DFT results

- CrPd4Au4 (I4/mmm), neutral Cr-on-Pd antisite, 27-atom cell, from the pure elements: r²SCAN (remark: not the ground state; doubtful: it includes the strain energy of another functional's geometry) formation energy 0.10 eV
- Ti5Ga2N3 (R-3m, #166), neutral Ti vacancy (V_Ti) (site 3 of 3), pure-element reservoirs, 40-atom supercell: PET-OMAD-S (machine-learned potential) formation energy 3.31 eV
- InSiTe3, neutral Te vacancy in a sheet, 30-atom cell, from the pure elements: PBEsol formation energy 1.34 eV
- MgGaAlO4 (C2/m, #12), neutral O vacancy (V_O) (next to 3 Ga and 2 Mg), pure-element reservoirs, 42-atom supercell: r2SCAN+D3(BJ) (remark: doubtful: it includes the strain energy of another functional's geometry) formation energy 5.55 eV
- montebrasite (LiHAlPO5), neutral Al vacancy (V_Al) (site 2 of 2), pure-element reservoirs, 36-atom supercell: PBEsol formation energy 13.25 eV
- Ta3Nb2 (I4/mmm), neutral Nb-on-Ta antisite (next to 8 Nb), 25-atom cell, Nb-rich: SevenNet-l3i5 (machine-learned potential) formation energy 0.00 eV
- BaMg2As2O8 (R-3, #148), neutral Ba vacancy (V_Ba), pure-element reservoirs, 52-atom supercell: MACE-MPA-0 (machine-learned potential) formation energy 8.96 eV
- Ti3Ta2Ge3 (P63/mcm, #193), neutral C interstitial defect (C_i), pure-element reservoirs, 32-atom supercell: LDA (remark: doubtful: it includes the strain energy of another functional's geometry) formation energy -2.26 eV
- PtNi3GeSi3 (R3, #146), neutral Pt vacancy (V_Pt), pure-element reservoirs, 32-atom supercell: MACE-MPA-0 (machine-learned potential) formation energy 1.30 eV
- Cd4SSe3 (Pm), neutral Cd interstitial, 32-atom cell, from the pure elements: LDA (remark: doubtful: it includes the strain energy of another functional's geometry) formation energy 1.52 eV
- Ta3Nb5P8 (Amm2), neutral Ta vacancy (site 1 of 2), 32-atom cell, from the pure elements: PET-OMat-S (machine-learned potential) formation energy 3.75 eV
- Sc3Cu6Ga5 (C2/m, #12), neutral Sc self-interstitial (Sc_i), pure-element reservoirs, 28-atom supercell: LDA (remark: doubtful: it includes the strain energy of another functional's geometry) formation energy 0.17 eV